First-principles data

Within r2SCAN+rVV10, cubic LiTiIrSn [F-43m] is found to have a ΔE_f of -0.76 eV atom⁻¹.